Calculated properties

## Hf (space group P63/mmc), Ta on Hf's site at the I2 stacking fault on (0001)
r2SCAN results
dNN(Ta), site closest to fault plane: 3.106 Å
shortest bond length of Ta in the bulk-like region away from the fault: 3.088 Å
relaxation volume Ω_rel in the bulk-like region distant from the fault: -4.6 Å^3

## Rh (space group Fm-3m), substitutional Ta on the Rh site at the 1/2⟨110⟩ edge dislocation, Burgers vector 1/2⟨110⟩, line along ⟨112⟩, glide plane (111), one defect per 9.3 Å of line
PBEsol results
nearest-neighbor distance of Ta at the dislocation core: 2.63 Å
net charge of Ta at the dislocation core from Löwdin population analysis: 0.26 e
core-centre distance of the minimum-energy site: 4.3 Å
Voronoi excess volume of its most favourable core site before segregation: 4.8 %

## NiAl (space group Pm-3m), tantalum on a nickel site at an antiphase domain boundary lying on (110), with a shift of 1/2[1-11], after sliding sideways from the ideal structure
r2SCAN results
dNN(Ta), site closest to fault plane: 2.538 Å
Q_Bader(Ta), far from the fault: -1.64 e
shortest bond length of Ta in the bulk-like region away from the fault: 2.603 Å
relaxation volume Ω_rel in the bulk-like region distant from the fault: 12.2 Å^3

## Ir (space group Fm-3m), substitutional Ta on the Ir site at the 1/2⟨110⟩ edge dislocation, Burgers vector 1/2⟨110⟩, line along ⟨112⟩, glide plane (111), one defect per 9.4 Å of line
PBEsol results
dNN(Ta) in the bulk: 2.71 Å
q_Löwdin(Ta), bulk: 0.08 e